First-principles data

[the study of a defect (r²SCAN, against HSE06's band edges)] AuTaO₃ (No. 12), H interstitial defect (Hᵢ): E_f(defect) at EF = (EV + EC)/2 for the most favorable chemical potentials = 1.71 eV
[r²SCAN] Hf₂Bi (No. 129): atomic volume = 24.9 Å^3/atom